Simulation summary

At the hybrid DFT (HSE06) level, CdCu2GeS3Se (Cm, monoclinic) shows a unit-cell edge length a of 7.913 Å, a lattice constant b of 7.884 Å, a lattice parameter c of 6.629 Å, a calculated density of 4.844 g/cc, a mean nearest-neighbour (NN) spacing of 2.316 Å and a cell angle beta (conventional cell) of 126.1 deg.